Relaxed structures from a DFT study of these cases:
- an O vacancy with added F near the interface of Al2O3 on In-terminated InAs(001)
- an O vacancy near the interface of Al2O3 on In-terminated InAs(001)

They can include metastable forms and reference structures, such as a clean host or a free molecule. Learned potentials proposed many of the starting structures, and made any amorphous part.

A periodic cell (Al62As40FH2In48O104, net moment 1 μB), relaxed in r2SCAN:
257
Lattice="12.2171 0 0 0 12.2171 0 -0.1269 -0.2775 28.9809" pbc="T T T"
In 3.208 5.423 0.014
In 2.678 0.117 0.306
In 6.192 8.731 0.423
In 6.055 2.976 0.59
In 8.889 6.111 0.618
In 11.911 8.946 0.569
In 9.231 11.71 0.68
As 1.306 4.167 1.449
As 4.37 7.298 1.632
As 1.413 10.549 1.794
As 10.678 1.261 1.941
As 4.325 1.475 1.869
As 7.312 10.548 1.959
As 7.464 4.549 2.112
As 10.558 7.391 2.153
In 2.942 8.937 3.217
In 9.081 2.893 3.347
In 2.784 2.998 3.338
In 0.016 5.761 3.271
In 8.944 9.022 3.437
In 5.838 12.137 3.416
In 5.843 6.046 3.478
In -0.01 12.022 3.483
As 1.43 7.427 4.806
As 7.486 1.395 4.864
As 4.338 4.45 4.93
As 10.622 4.386 4.886
As 4.376 10.49 4.864
As 10.544 10.536 4.914
As 1.42 1.42 4.969
As 7.418 7.536 4.98
In 9.031 5.949 6.347
In 5.942 2.918 6.388
In 12.073 8.937 6.359
In 2.925 12.052 6.432
In 9.001 12.077 6.411
In 12.069 2.9 6.487
In 2.892 6.01 6.479
In 5.916 9.071 6.488
As 4.444 1.384 7.949
As 7.472 4.468 7.897
As 10.525 7.457 7.929
As 1.356 10.513 7.901
As 10.504 1.384 7.965
As 1.35 4.482 7.992
As 4.42 7.522 8.021
As 7.467 10.596 7.986
In 2.913 2.946 9.448
In 8.986 2.962 9.438
In 8.975 8.987 9.438
In 12.064 12.056 9.423
In 5.962 -0.09 9.535
In 5.964 5.953 9.496
In 12.017 5.97 9.532
In 2.884 9.077 9.507
As 1.357 1.411 10.937
As 10.502 10.552 10.933
As 7.438 1.544 11.029
As 4.402 4.453 11.033
As 7.484 7.474 11.043
As 1.327 7.554 11.014
As 10.501 4.4 11.065
As 4.423 10.596 11.054
In 9.016 -0.052 12.374
In 2.91 0 12.511
In 2.858 6.022 12.516
In 5.804 8.867 12.546
In 12.084 9.169 12.508
In 12.026 2.812 12.55
In 8.952 5.902 12.595
In 5.926 3.019 12.662
As 7.27 10.736 13.784
As 10.816 7.313 13.937
As 1.397 4.365 14.021
As 1.283 10.816 14.02
As 10.596 1.203 14.138
As 4.39 1.449 14.188
As 4.302 7.444 14.165
As 7.354 4.594 14.289
H 9.818 7.985 14.884
In 8.716 2.577 15.231
In 9.114 10.02 15.33
In 2.823 9.341 15.45
In 3.238 3.348 15.581
In 0.147 5.877 15.689
In 5.793 12.009 15.709
In 12.093 12.025 15.961
O 7.268 1.283 16.05
In 5.881 6.093 16.068
O 4.679 10.161 16.102
O 11.02 10.146 16.168
O 6.853 8.086 16.448
O 4.119 4.889 16.683
O 1.716 6.732 16.879
O 10.939 5.495 17.005
Al 5.339 8.837 17.049
O 9.171 2.684 17.241
O 8.372 10.366 17.267
O 1.486 0.051 17.379
O 2.487 2.62 17.392
O 4.52 7.34 17.375
O 9.502 8.116 17.445
O 1.604 9.589 17.405
O 8.167 5.481 17.65
Al 10.837 9.304 17.71
Al 7.307 1.371 17.812
O 11.66 1.623 17.764
Al 3.254 6.121 17.761
Al 9.69 6.361 17.783
Al 7.815 8.701 17.817
O 5.956 0.201 17.973
Al 1.145 1.632 18.081
Al 1.335 8.003 18.066
Al 8.441 3.9 18.259
O 6.134 9.627 18.431
O 11.849 8.108 18.493
Al 1.981 10.992 18.5
O 8.739 0.667 18.628
Al 10.171 1.887 18.683
O 6.997 2.914 18.672
Al 8.926 11.178 18.712
O 3.631 10.683 18.757
O 10.667 10.73 18.795
Al 5.25 11.141 18.914
Al 3.075 3.226 18.959
O 2.683 4.922 19.071
O 2.599 7.431 19.131
O 7.564 7.751 19.306
O 5.621 5.202 19.377
O 9.697 3.538 19.491
O 10.046 6.248 19.544
O 1.704 2.29 19.671
O 4.456 2.724 19.934
Al 6.401 6.59 19.931
O 8.257 10.137 19.922
Al 5.995 3.626 19.962
O 0.994 11.538 19.989
O 0.163 5.895 20.25
Al 11.546 7.551 20.226
Al 11.432 11.512 20.231
O 10.729 0.948 20.31
Al 10.886 4.761 20.33
Al 6.663 9.185 20.266
O 5.305 7.928 20.372
Al 1.899 5.638 20.529
Al 3.576 8.021 20.479
O 5.713 10.785 20.651
O 3.449 0.24 20.767
O 11.622 3.271 20.902
O 0.599 8.51 20.858
Al 9.122 6.618 21.07
Al 1.022 2.784 21.199
O 10.004 8.129 21.191
O 7.474 6.096 21.275
O 3.108 9.51 21.305
Al 4.36 1.634 21.404
O 3.087 6.6 21.444
O 6.824 3.553 21.529
Al 9.045 9.7 21.488
O 10.648 10.589 21.532
O 6.039 1.032 21.627
Al 1.822 -0.098 21.719
Al 10.42 2.135 21.694
O 1.803 4.261 21.749
Al 4.135 10.948 21.669
O 10.096 5.334 21.859
O 7.419 8.782 21.939
Al 1.519 9.186 22.128
O 0.881 1.352 22.223
O 8.85 1.611 22.325
Al 6.628 11.688 22.322
O 8.309 11.114 22.366
O 0.844 10.793 22.514
Al 7.147 2.139 22.59
Al 7.085 5.076 22.696
O 3.902 2.6 22.751
O 5.263 5.057 22.936
Al 4.038 6.335 22.903
O 3.079 11.87 22.963
Al 11.43 10.707 23.128
O 5.309 10.817 23.074
O 10.972 2.852 23.307
O 4.85 7.791 23.261
O 1.274 8.017 23.416
Al 6.546 8.104 23.351
Al 9.004 0.133 23.488
O 10.886 0.175 23.533
O 8.449 4.235 23.546
Al 1.522 4.573 23.516
Al 10.375 4.768 23.619
O 0.024 5.439 23.604
O 7.192 0.535 23.795
Al -0.024 1.619 23.821
Al 4.777 3.594 23.843
O 7.228 6.537 23.916
F 2.884 9.696 23.865
Al 12.002 7.194 23.988
O 2.855 5.636 24.062
O 6.366 2.791 24.17
O 11.277 9.279 24.165
Al 4.068 11.304 24.282
O 1.228 3.067 24.391
O 10.333 6.62 24.355
O 6.591 8.99 24.929
Al 1.991 8.688 24.99
O 8.917 11.285 24.972
O 4.571 0.619 25.097
Al 8.202 3.594 25.18
O 0.635 0.835 25.35
Al 6.455 1.175 25.356
O 4.386 4.292 25.48
O 9.886 4.266 25.513
Al 7.46 10.385 25.527
Al 3.608 5.981 25.745
Al 7.06 6.344 25.687
O 0.54 7.608 25.674
O 3.282 7.787 25.725
O 4.312 10.235 25.665
Al 4.936 8.514 25.892
Al 11.724 9.216 25.906
O 1.22 10.053 25.928
O 8.14 1.98 25.953
Al 1.364 2.391 26.01
Al 10.114 6.59 26.087
O 5.386 6.736 26.138
O 7.079 4.598 26.162
O 6.547 11.703 26.288
O 8.453 7.016 26.507
O 11.249 10.848 26.495
Al 0.589 11.66 26.463
Al 9.584 11.176 26.608
Al 4.114 1.258 26.674
Al 5.529 3.902 26.745
O 5.639 2.142 26.782
O 10.582 8.19 26.847
O 2.76 2.208 26.944
Al 10.884 3.98 26.933
O 8.384 9.896 26.942
O 2.352 5.642 27.036
O 11.457 5.662 26.969
Al 5.141 10.907 27.043
O 0.155 3.057 27.066
Al 0.786 6.565 27.148
O 5.452 9.252 27.577
Al 8.666 1.774 27.673
O 4.08 -0.152 27.794
O 9.428 0.188 27.785
Al 9.017 8.49 27.76
O 0.88 0.227 28.043
O 10.036 2.854 27.997
H 9.301 5.151 28.115
O 4.936 4.247 28.369
O 0.899 7.509 28.56
O 7.512 1.637 28.932
In 11.897 1.957 28.861
O 9.999 9.634 28.932
O 7.935 7.687 28.956

A periodic cell (Al62As40FH2In48O104, charge +1), relaxed in r2SCAN:
257
Lattice="12.2171 0 0 0 12.2171 0 -0.1269 -0.2775 28.9809" pbc="T T T"
In 3.203 5.431 0.013
In 2.676 0.126 0.3
In 6.183 8.741 0.418
In 6.049 2.992 0.591
In 8.881 6.122 0.624
In 11.908 8.95 0.573
In 9.228 11.713 0.677
As 1.3 4.177 1.457
As 4.364 7.307 1.642
As 1.407 10.56 1.8
As 10.667 1.27 1.945
As 4.322 1.483 1.871
As 7.308 10.553 1.964
As 7.456 4.559 2.125
As 10.549 7.402 2.163
In 2.932 8.946 3.226
In 2.779 3.004 3.342
In 0.007 5.77 3.276
In 9.071 2.898 3.357
In 8.935 9.031 3.448
In 5.832 12.143 3.417
In 5.833 6.053 3.49
In 12.196 12.031 3.489
As 1.418 7.437 4.824
As 7.475 1.398 4.881
As 10.612 4.396 4.899
As 4.37 10.5 4.878
As 10.533 10.545 4.934
As 1.411 1.431 4.981
As 4.327 4.456 4.951
As 7.408 7.544 4.997
In 5.936 2.924 6.404
In 9.021 5.955 6.359
In 12.061 8.945 6.376
In 2.917 12.063 6.441
In 8.989 12.083 6.431
In 12.06 2.91 6.498
In 2.88 6.02 6.495
In 5.904 9.078 6.502
As 7.467 4.472 7.92
As 1.352 10.522 7.916
As 4.434 1.395 7.976
As 10.493 1.398 7.984
As 1.332 4.495 8.017
As 4.413 7.527 8.045
As 10.508 7.462 7.956
As 7.453 10.601 8.015
In 12.055 12.064 9.426
In 2.908 2.97 9.467
In 8.982 2.974 9.464
In 5.957 5.953 9.515
In 8.951 8.982 9.468
In 2.876 9.087 9.521
In 5.947 -0.084 9.56
In 11.998 5.978 9.562
As 1.347 1.423 10.942
As 10.493 10.558 10.937
As 1.309 7.572 11.03
As 7.425 1.561 11.056
As 10.48 4.413 11.118
As 4.383 4.479 11.066
As 7.458 7.473 11.083
As 4.415 10.595 11.086
In 8.998 -0.062 12.368
In 2.897 0.014 12.512
In 12.073 9.191 12.524
In 12.038 2.823 12.567
In 2.856 6.081 12.55
In 5.739 8.823 12.596
In 5.898 3.029 12.685
In 8.925 5.918 12.655
As 7.272 10.702 13.771
As 1.425 4.362 14.031
As 10.817 7.328 13.96
As 1.267 10.849 14.032
As 10.59 1.194 14.123
As 4.39 1.431 14.202
As 7.312 4.596 14.342
As 4.318 7.387 14.267
H 9.841 7.979 14.941
In 8.714 2.573 15.217
In 9.114 10.037 15.333
In 2.841 9.347 15.393
In 3.273 3.35 15.591
In 0.149 5.851 15.691
In 5.812 11.977 15.692
O 7.283 1.266 16.046
In 12.079 12.062 15.975
O 4.707 10.115 16.093
O 11.015 10.179 16.17
In 6.126 5.914 16.507
O 6.907 8.019 16.485
O 4.188 4.821 16.762
O 1.735 6.693 16.876
O 10.894 5.501 16.968
Al 5.367 8.768 17.015
O 9.241 2.701 17.205
O 1.508 0.037 17.349
O 8.359 10.386 17.257
O 2.476 2.621 17.381
O 4.609 7.257 17.438
O 1.599 9.572 17.364
O 9.508 8.139 17.459
O 8.132 5.462 17.591
O 11.673 1.553 17.732
Al 10.862 9.309 17.705
Al 7.286 1.333 17.803
Al 3.274 6.102 17.769
Al 9.675 6.382 17.767
Al 7.822 8.732 17.85
O 5.942 0.172 17.953
Al 1.35 7.989 18.038
Al 1.164 1.606 18.081
Al 8.473 3.873 18.232
O 6.135 9.593 18.413
O 11.863 8.097 18.481
Al 1.981 10.969 18.472
O 8.742 0.669 18.606
O 7.015 2.901 18.625
Al 10.186 1.87 18.662
O 3.623 10.647 18.746
Al 8.938 11.181 18.704
O 10.676 10.73 18.787
Al 3.079 3.231 18.941
Al 5.242 11.102 18.888
O 2.693 4.927 19.087
O 2.62 7.444 19.102
O 5.734 5.203 19.265
O 7.573 7.731 19.313
O 9.7 3.52 19.476
O 10.006 6.206 19.514
O 1.712 2.29 19.662
O 4.475 2.743 19.905
Al 6.024 3.621 19.924
O 8.262 10.116 19.893
Al 6.403 6.596 19.961
O 1.002 11.541 19.958
O 0.154 5.903 20.238
Al 11.571 7.569 20.226
Al 11.445 11.507 20.225
O 10.737 0.943 20.288
Al 10.881 4.757 20.32
Al 6.66 9.18 20.271
O 5.303 7.92 20.384
Al 1.889 5.635 20.538
Al 3.57 8.031 20.467
O 5.715 10.775 20.627
O 3.459 0.246 20.744
O 0.629 8.52 20.848
O 11.628 3.267 20.875
Al 9.121 6.612 21.053
Al 1.027 2.784 21.192
O 10.015 8.121 21.155
O 7.472 6.098 21.289
O 3.117 9.517 21.299
Al 4.371 1.643 21.377
O 3.083 6.608 21.433
O 6.828 3.56 21.499
Al 9.051 9.696 21.473
O 10.652 10.582 21.518
O 6.048 1.038 21.602
Al 1.831 -0.093 21.701
Al 10.428 2.131 21.68
O 1.794 4.265 21.749
Al 4.144 10.956 21.652
O 10.096 5.333 21.847
O 7.43 8.778 21.934
Al 1.536 9.195 22.137
O 0.883 1.352 22.21
O 8.855 1.613 22.303
O 8.313 11.119 22.339
Al 6.634 11.699 22.314
O 0.843 10.803 22.491
Al 7.154 2.149 22.572
O 3.9 2.605 22.721
Al 7.081 5.075 22.704
O 5.255 5.06 22.911
Al 4.031 6.343 22.898
O 3.086 11.87 22.942
Al 11.433 10.711 23.118
O 5.316 10.824 23.057
O 10.98 2.854 23.286
O 4.852 7.794 23.258
O 1.267 8.016 23.411
Al 6.55 8.101 23.352
Al 9.005 0.134 23.473
O 10.886 0.178 23.515
O 8.448 4.226 23.534
Al 1.515 4.575 23.518
Al 10.375 4.766 23.612
O 0.017 5.44 23.602
O 7.196 0.543 23.778
Al -0.021 1.621 23.812
Al 4.769 3.596 23.825
F 2.865 9.698 23.849
O 7.223 6.531 23.92
Al 11.998 7.195 23.987
O 6.36 2.797 24.145
O 2.85 5.64 24.055
O 11.277 9.287 24.157
O 10.327 6.624 24.348
Al 4.072 11.31 24.266
O 1.227 3.067 24.387
O 6.592 8.99 24.924
Al 1.984 8.691 24.988
O 8.912 11.287 24.959
O 4.568 0.625 25.082
Al 8.205 3.595 25.173
O 0.63 0.839 25.345
Al 6.452 1.179 25.343
O 4.384 4.296 25.465
O 9.891 4.255 25.496
Al 7.458 10.386 25.522
O 4.309 10.236 25.646
Al 3.604 5.983 25.741
Al 7.056 6.344 25.692
O 0.534 7.613 25.672
O 3.278 7.789 25.716
O 8.135 1.98 25.942
Al 4.932 8.514 25.884
Al 11.719 9.226 25.901
O 1.215 10.058 25.926
Al 1.36 2.394 26.009
Al 10.11 6.606 26.082
O 5.381 6.737 26.137
O 7.078 4.596 26.156
O 6.54 11.706 26.273
O 8.45 7.018 26.509
O 11.243 10.858 26.489
Al 0.585 11.666 26.462
Al 9.578 11.187 26.598
Al 4.111 1.261 26.662
Al 5.524 3.903 26.735
O 5.635 2.145 26.766
O 10.576 8.202 26.841
O 2.758 2.211 26.939
Al 10.883 3.983 26.922
O 8.381 9.905 26.939
O 2.347 5.648 27.034
O 11.445 5.669 26.963
Al 5.132 10.91 27.028
O 0.156 3.066 27.068
Al 0.778 6.569 27.147
O 5.443 9.257 27.569
Al 8.657 1.781 27.666
O 4.072 -0.15 27.781
O 9.417 0.193 27.783
Al 9.012 8.498 27.76
O 0.872 0.235 28.043
O 10.032 2.856 27.986
H 9.29 5.146 28.128
O 4.928 4.251 28.36
O 0.889 7.508 28.563
O 7.504 1.657 28.927
In 11.885 1.963 28.858
O 9.996 9.636 28.936
O 7.927 7.696 28.956

A periodic cell (Al62As40FH2In48O104, charge -1), relaxed in r2SCAN:
257
Lattice="12.2171 0 0 0 12.2171 0 -0.1269 -0.2775 28.9809" pbc="T T T"
In 3.215 5.354 0.054
O 10.162 10.053 0.051
In 6.039 2.616 0.203
In 2.678 0.119 0.267
In 6.28 8.648 0.365
In 8.94 6.093 0.521
In 11.95 9.024 0.502
In 9.111 11.87 0.575
As 1.334 4.088 1.451
As 4.438 7.265 1.594
As 4.392 1.398 1.836
As 7.46 4.333 1.802
As 1.485 10.531 1.777
As 10.729 1.268 1.889
As 7.371 10.493 1.937
As 10.648 7.343 2.046
In 9.136 2.931 3.244
In 0.126 5.745 3.193
In 3.046 8.912 3.176
In 2.885 2.999 3.284
In 5.973 5.884 3.293
In 9.053 8.982 3.332
In 0.036 12.008 3.417
In 5.925 12.083 3.388
As 7.587 1.376 4.812
As 10.703 4.376 4.823
As 1.519 7.403 4.777
As 7.52 7.426 4.839
As 1.513 1.38 4.905
As 4.465 4.407 4.89
As 4.463 10.45 4.855
As 10.625 10.489 4.872
In 9.118 5.911 6.297
In 12.17 8.91 6.32
In 12.138 2.848 6.402
In 6.049 2.873 6.355
In 2.992 5.958 6.419
In 6.05 8.971 6.375
In 2.997 12.018 6.391
In 9.079 12.039 6.357
As 4.543 1.33 7.921
As 10.591 1.339 7.928
As 1.446 4.397 7.934
As 7.587 4.413 7.884
As 10.621 7.414 7.896
As 1.444 10.485 7.885
As 7.562 10.518 7.931
As 4.557 7.46 7.951
In 2.992 2.862 9.423
In 9.077 2.892 9.438
In 3.045 9.044 9.408
In 9.102 8.962 9.419
In 12.13 12.01 9.405
In 6.08 5.909 9.462
In 12.109 5.883 9.465
In 6.066 12.061 9.491
As 1.517 7.455 10.847
As 1.423 1.343 10.956
As 7.58 1.408 11.038
As 4.539 4.35 10.976
As 7.595 7.447 11.009
As 10.63 10.498 10.96
As 4.505 10.57 11.031
As 10.591 4.346 11.059
In 2.991 5.937 12.398
In 0.068 8.997 12.373
In 2.955 -0.088 12.541
In 6.037 8.981 12.51
In 9.139 12.063 12.49
In 12.121 2.782 12.574
In 6.029 2.889 12.617
In 9.124 5.952 12.584
As 10.875 7.447 13.887
As 1.459 4.422 13.973
As 4.392 7.495 13.956
As 1.424 10.568 14.04
As 7.523 10.62 13.966
As 10.706 1.181 14.216
As 4.428 1.399 14.187
As 7.489 4.502 14.178
In 9.28 9.104 15.133
In 8.807 2.559 15.347
In 3.18 3.288 15.554
In 0.046 5.938 15.559
In 5.774 5.974 15.634
H 8.273 7.695 15.632
In 2.935 9.127 15.601
In 5.861 11.907 15.635
In 12.069 11.68 15.864
O 7.208 1.325 15.965
O 4.729 10.109 16.193
O 11.054 9.882 16.267
O 4.018 5.02 16.512
O 11.041 5.015 16.841
O 6.436 7.533 16.912
O 1.427 6.786 16.999
O 3.827 7.712 17.237
Al 5.229 8.753 17.226
O 1.329 0.08 17.361
O 8.925 2.631 17.408
O 2.359 2.674 17.386
O 8.558 9.678 17.372
Al 3.055 6.123 17.57
O 9.816 7.603 17.554
Al 8.028 7.929 17.595
O 1.792 9.662 17.581
Al 7.227 1.379 17.733
O 8.202 5.307 17.698
Al 9.878 5.854 17.748
O 11.448 1.65 17.8
Al 10.615 9.202 17.84
O 5.89 0.17 17.855
Al 0.928 1.693 17.985
Al 1.285 8.113 18.186
O 8.584 0.437 18.439
Al 8.204 3.782 18.534
O 5.884 9.659 18.549
Al 8.72 10.944 18.573
Al 1.901 11.131 18.556
Al 9.946 1.716 18.715
O 6.692 2.816 18.703
O 10.479 10.723 18.811
O 11.927 8.493 18.904
Al 5.196 11.227 18.922
Al 2.891 3.231 19.008
O 2.603 4.976 18.971
O 7.588 7.644 19.342
O 3.496 11.245 19.273
O 5.526 5.159 19.422
O 2.341 7.474 19.434
O 9.944 5.826 19.506
O 1.551 2.202 19.631
O 9.157 3.019 19.836
Al 6.313 6.546 19.97
O 8.098 10.196 19.977
O 0.768 11.56 19.986
O 4.194 2.726 20.115
Al 5.794 3.571 20.053
Al 6.617 9.185 20.204
Al 11.161 11.526 20.213
O 10.562 0.947 20.327
O 0.172 6.213 20.327
O 5.232 7.923 20.324
Al 1.908 5.8 20.449
O 11.479 3.427 20.523
Al 11.083 5.082 20.613
Al 11.6 7.864 20.558
Al 3.528 7.998 20.64
O 5.666 10.873 20.69
Al 8.994 6.644 20.823
O 9.865 8.174 20.963
Al 0.782 2.868 21.072
O 7.395 6.116 21.309
Al 10.018 2.423 21.374
O 2.966 9.516 21.367
Al 4.036 10.946 21.431
Al 1.393 0.045 21.539
O 3.104 6.553 21.545
Al 8.896 9.754 21.498
O 3.131 0.285 21.594
O 6.663 3.608 21.595
O 1.704 4.285 21.556
O 10.564 10.555 21.59
O 5.822 1.141 21.723
Al 4.16 1.782 21.699
O 10.021 5.566 21.903
O 0.3 8.323 21.923
O 7.332 8.799 21.937
O 0.697 1.508 22.173
O 8.689 1.687 22.33
O 8.139 11.159 22.39
Al 6.438 11.778 22.403
Al 7.013 2.203 22.648
Al 1.587 9.34 22.55
O 0.814 10.982 22.58
Al 7.054 5.183 22.78
O 3.759 2.796 23.013
O 10.834 3.068 22.964
O 5.255 5.196 23.031
Al 4.014 6.443 23.033
O 4.895 11.134 23.028
O 4.832 7.938 23.222
Al 11.364 10.796 23.188
O 0.122 5.688 23.288
Al 8.914 0.216 23.429
O 10.77 0.264 23.444
Al 1.476 4.64 23.352
Al 6.546 8.178 23.421
O 8.429 4.37 23.567
Al 10.326 4.946 23.613
Al 11.91 1.816 23.732
O 7.11 0.591 23.829
Al -0.02 7.42 23.81
F 2.755 10.35 23.796
O 1.81 8.203 23.853
Al 4.781 3.777 23.988
O 7.22 6.645 24.034
O 2.817 5.585 24.075
O 6.357 2.924 24.236
O 11.511 9.31 24.159
O 0.962 3.266 24.293
O 10.451 6.695 24.322
Al 3.92 11.547 24.508
O 6.641 9.175 24.937
O 8.978 11.378 24.936
O 4.763 0.806 25.011
Al 8.268 3.641 25.174
Al 2.663 9.041 25.21
O 0.252 1.134 25.324
Al 6.451 1.281 25.436
O 10.006 4.142 25.41
O 2.566 0.039 25.497
O 4.527 4.591 25.589
Al 7.558 10.523 25.596
O 0.337 7.45 25.685
O 4.254 10.143 25.669
Al 3.337 5.906 25.77
Al 7.364 6.443 25.836
O 3.627 7.677 25.834
O 8.138 2.001 25.926
Al 1.172 2.584 25.913
Al 12.041 9.264 25.913
Al 10.493 6.938 26.047
Al 5.247 8.503 26.141
O 7.227 4.663 26.226
O 1.472 9.929 26.15
O 11.548 10.986 26.181
Al 0.956 11.838 26.193
O 6.532 11.761 26.309
Al 3.719 1.226 26.392
O 8.798 7.192 26.5
Al 9.885 11.234 26.473
O 2.726 2.577 26.632
O 5.971 7.019 26.665
Al 5.626 4.055 26.836
O 5.615 2.257 26.883
Al 10.784 4.081 26.986
O 10.796 8.492 26.975
O 8.568 10.064 26.956
Al 5.104 11.027 27.049
O 2.23 5.606 27.084
O 11.361 5.743 27.124
O 0.079 3.177 27.153
Al 0.729 6.573 27.211
Al 8.745 1.703 27.577
O 4.07 0.014 27.74
O 9.827 0.293 27.651
O 5.501 9.465 27.692
Al 9.16 8.628 27.796
O 1 0.314 27.909
O 9.913 2.925 28.014
H 9.151 5.132 27.971
O 4.971 4.295 28.448
In 11.715 1.712 28.588
O 0.97 7.547 28.584
O 7.625 1.183 28.809
O 8.075 7.753 28.95
